the gas-phase reaction SbH2(OMe) → SbH + MeOH by ωB97M(2)//PBE0-D3(BJ) (remark: not checked against measurements) -> reaction enthalpy at 298 K 100.2 kJ/mol